gas-phase abstraction Ir(EtCp)(CO)2 + CH<sub>3</sub> → Ir(cyclo[C(CHCH<sub>3</sub>)CHCHCHCH])(CO)<sub>2</sub> + CH<sub>4</sub> by ωB97X-D3(BJ) -> reacting C-H bond length in reactant 1 1.10 Å, C-H Mayer BO (reacting bond, reactant 1) 0.94, first reactant's Hirshfeld charge on iridium 0.04 e, Hirshfeld charge of the reaction-site C atom in the first reactant -0.07 e
amorphous InGaZnO<sub>4</sub> surface model (OH coverage = 6.9 nm⁻²), band of the bend of OH bonded to Ga and In (the higher in wavenumber of 2 such; one mode per cell) at the reacting site after the step O-ZrCl3* + H2O → O-ZrCl2(OH)* + HCl (earlier: ZrCl4 binds at O-H and loses Cl as HCl), 1.2 nm² surface cell by rev-vdW-DF2 (remark: not checked against measurements; one small patch, and a learned potential made the glass; other bonds also changed, which the equation doesn't show; the product may have lower forms) -> IR intensity per cell with the field normal to the surface 4.5 km/mol
a-In–Ga–Zn–O with cation ratio In:Ga:Zn = 2:1:2, 28 In atoms, undefected host, quenched structure no. 5 by LAK on r²SCAN geometries (remark: such values missed their lab check, which had only other elements; a learned potential made the glass) -> average absolute nuclear quadrupole coupling constant C_Q of ¹¹⁵In across all sites 189 MHz, mean absolute ¹¹⁵In quadrupolar coupling constant C_Q over the 17 sites coordinated by 5 O atoms 210 MHz, mean absolute ¹¹⁵In quadrupolar coupling constant C_Q over the 9 sites coordinated by 6 O atoms 163 MHz
β-Si<sub>3</sub>N<sub>4</sub>(0001) with 6.0 NH<sub>2</sub>/nm² and 6.0 NH/nm², band of the antisymmetric N-H stretch of weakly hydrogen-bonded NH2 bonded to Si (3 modes per cell) at the reacting site before the step N-H* + RuCp2 → N-Ru(C5H5)* + CpH, 1.5 nm² surface cell by HSE06-D3(BJ) -> bond length averaged over the stretching bonds 1.009 Å